Calculated properties

rev-vdW-DF2 gives the reaction Zn(C2H5)2F* → Zn(C2H5)F* + C2H5* on W(110) (remark: this method puts whole depositions too far uphill; an adsorbate has partly split) a reaction energy (each species adsorbed separately) of -0.86 eV. r2SCAN+rVV10 gives the reaction O-H* + HfCp2Cl2 → O-Hf(C5H5)2Cl* + HCl (HfCp2Cl2 = dichlorobis(cyclopentadienyl)hafnium) at a full inhibitor layer of aniline (bound by aniline + OH* → C6H6N* + H2O; 4.2 per nm²), less one molecule per cell, on amorphous HfO2 with 6.7 OH per 100 Å² of surface (1.19 nm² cell) (remark: not checked against measurements; a surface atom is drawn up, over an unknown barrier; one patch of a glass that a learned potential made) a reaction energy (from the separated reactants to the separated products) of 1.68 eV. rev-vdW-DF2//r2SCAN+rVV10 gives the reaction Hf(OiPr)4 → C12H27HfO4* + H* (by C-H scission; Hf(OiPr)4 = tetraisopropoxohafnium) on clean TiSi2(001) with the C54 structure (1.57 nm² cell) (remark: not checked against measurements; the slab has a lower form) a reaction energy (from the separated reactants to the adsorbed products) of -2.96 eV. rev-vdW-DF2 predicts that the reaction H2* → 2 H* on Mo(110) precovered with 5.3 Cl per nm² (1.12 nm² cell) (remark: not checked against measurements) has a reaction energy (each species adsorbed separately) of -1.01 eV. optB88-vdW//rev-vdW-DF2 predicts that the surface reaction CHCHCHCHCCH(a) → CHCHCH(a) + CHCCH(a) over Si-terminated PtSi(011) (axes b < a < c) (remark: not checked against measurements) has a reaction energy (each species adsorbed separately) of 0.13 eV. rev-vdW-DF2 on r2SCAN+rVV10 geometries predicts that the reaction Si-O + H2O → Si-OH + H-O of one molecule with one Si-O bond in amorphous Si4O5N2 (at one 1.61 Å bond picked as typical, with the attacked Si bonded to 3 O and 1 N, and the leaving O to 2 Si at an angle of 149° to the bond) (remark: the same calculation in r2SCAN+rVV10 missed its lab check on reaction energies; a learned potential made the glass; other bonds change too) has a reaction energy (from the free gas and the empty glass, negative if favourable) of 1.17 eV. optB88-vdW//rev-vdW-DF2 predicts that the chain-breaking step C6* → CCCC* + C2* on the Al-terminated RuAl(100) slab (chain-C6: a chain of bare carbon atoms) (remark: not checked against measurements) has a reaction energy (each species adsorbed separately) of 0.35 eV. rev-vdW-DF2 gives the loss of one H atom from adsorbed CH3C(C)C(C)CH2 to the Ru(10-11) surface, leaving CH3C(C)C(C)CH* and H* (remark: not checked against measurements) a reaction energy (each species adsorbed separately) of 0.01 eV.